Compound	Symmetry	Method	Remark	E_mix (ref. Mo3S4SeTe and Re3S4SeTe, both Cm) [meV atom⁻¹]
ReMo2S4SeTe	#8	vdW-DF	doubtful: it includes the strain energy of another functional's geometry	23.62